Calculated properties

Compound & Symmetry & Case & Functional & Result \\
\hline
Ge3Te2Se & P3m1 & temperature: 900, bands: hse06, carriers: electrons, doping: 19 & r²SCAN's bands fitted to HSE06's (with spin-orbit coupling) & bandgap of the input band structure (HSE06 with SOC) 0.57 eV \\
Ca2InLi & Fm-3m & - & r²SCAN & volume per atom 28.7 Å³ per atom \\